First-principles data

As1 P3 (space group No. 8) / PET-MAD-S 1.6 (machine-learned potential) (remark: doubtful: it includes the strain energy of another functional's geometry) / heat of formation: 0.06 eV per atom
Ba2 La1 O6 Ta1 (space group No. 148), Zr(La), 1 in 4 / DFT (PBEsol) (remark: doubtful) / M_tot per cell: 0.333 μB / highest spin moment of any atom: 0.054 μB
In1 Ni4 Zr1 (space group No. 216), Au(Ni), 1 in 16 / SOGGA / ΔE_sub: 0.46 eV
Au4 K4 S7 Se1 (space group No. 44) / v2-sregTM / calculated E_gap: 1.23 eV